Computed values

Within HSE06, the (N<sub>O</sub>–Y<sub>Zr</sub>) defect complex in monoclinic ZrO<sub>2</sub> (charge +3, spin 1/2, on the O site with 3 Zr at a mean 2.09 Å, about C1 symmetry, nucleus: O with 1 N at 1.34 Å and 3 Zr at 2.28 to 2.58 Å, 1.34 Å from the atom with the most spin) is found to have a p-orbital spin population in the atom's PAW sphere of 0.135 electrons. Within HSE06, the (F<sub>O</sub>–H<sub>i</sub>) defect complex in theta-Al<sub>2</sub>O<sub>3</sub> (charge +1, spin 1/2, on the O site with 3 Al at a mean 1.83 Å, about C1 symmetry, nucleus: O with 3 Al at 1.77 to 1.87 Å, 2.28 Å from the atom with the most spin) (remark: this charge is never the stable one) is found to have a p-orbital spin population in the atom's PAW sphere of 0.028 electrons. Within HSE06, the (Al<sub>Ga</sub>–Be<sub>Ga</sub>) defect complex in monoclinic Ga<sub>2</sub>O<sub>3</sub> (charge +1, spin 1, on the Ga site with 4 O at a mean 1.84 Å and the Ga site with 6 O at a mean 2.00 Å, about C1 symmetry, nucleus: Be with 4 O at 1.59 to 1.80 Å, part of the defect, 1.8 Å from the atom with the most spin) is found to have a p-orbital spin population in the atom's PAW sphere of -0.012 electrons.